Calculated properties

formula	system	theory	remark	result
amorphous InGaZnO4 (cooled at 270 K/ps)	Zn atom (bonded to 4 O; to 5 O without the defect; 2.47 Å from the defect) at interstitial H (charge -1; as a hydroxyl; nearest metals Zn at 2.5 Å, In at 2.5 Å, In at 2.7 Å, Zn at 2.7 Å and Zn at 2.8 Å)	HSE06 on r2SCAN geometries	such values missed their lab check; a learned potential made the glass; the structure isn't a minimum in HSE06; it may ionize in a larger cell; metals trap two of the electrons, and in HSE06 such forms are almost never as stable as charge +1; includes a lasting rearrangement of the glass	electric quadrupole interaction constant C_Q(⁶⁷Zn) -17.5 MHz
aqueous [Hf(CO3)(OH)2(H2O)3]	pentagonal bipyramidal, singlet, ligand bound by 2 O; ligand, in any protonation state: carbonate	ωB97M-V/SMD//B3LYP-D4 with no outer waters	-	HOMO energy -10.246 eV; LUMO energy (may be a diffuse state) 0.534 eV; solvation energy ΔE_solv in implicit solvent -319.9 kJ mol⁻¹; μ 25.97 D
gas-phase reaction RuO4 + SiH(OSiH3)3 → RuO2(OSi(OSiH3)3)(OH)	second reactant: a molecular model of a hydride; surface modeled: silica	PBE0-D3(BJ)//ωB97X-D3(BJ)	not checked against measurements	activation enthalpy at 298 K relative to the separated reactants on the singlet surface 22.2 kJ mol⁻¹
bare (111)-oriented copper surface	F atom (bonded to 2 Cu of the surface) of intact adsorbed IF5, adsorption density 1.14 nm⁻²	RPBE ΔSCF on r2SCAN+rVV10 geometries	not checked against measurements; partly dissociated, with a bond stretched by over 18%	F 1s binding energy shift relative to F bonded to I in gas-phase IF5 (1.89 Å from its heavy neighbor), with the adsorbate-free surface's work function added -5.03 eV